{"formula": "GaMo₄Te₄Se₄", "sg": "F-43m, No. 216", "xc": "r²SCAN", "Mo NQCC (absolute value) [MHz]": 1.47, "highest NQR transition frequency for Mo [MHz]": 0.420, "electric field gradient Vzz at Te [×10²¹ V/m²]": 16.4, "EFG asymmetry parameter η at the Te site": 0.04, "electric field gradient Vzz at Se [×10²¹ V/m²]": -9.89, "EFG asymmetry parameter η at the Se site": 0.23}